compound, symmetry, theory, density of states N(E) averaged over approximately EF ± 0.4 eV [states/eV per atom]
Y₂NiGe₃, P6/mmm, PBEsol, 0.393